First-principles data

(101)-oriented alpha-cristobalite SiO2 with 4.9 Q3 Si-OH surface sites per nm², band of the symmetric Hf-N stretch of N bonded to two C and Hf (mixed with the rock of CH3 bonded to N; symmetric N-C stretch of CH3 bonded to N; one mode per cell) at the reacting site after the step Mg-O-H* + Hf(NMe2)4 → Mg-O-Hf(NMe2)3* + HNMe2 (earlier: MgCp2 binds at O-H and loses Cp as CpH, then H2O replaces the grafted group's Cp with OH, releasing CpH), 1.6 nm² cell | rev-vdW-DF2 (remark: such values missed their lab check in r2SCAN+rVV10; the product may have lower forms) | harmonic frequency: 521 cm⁻¹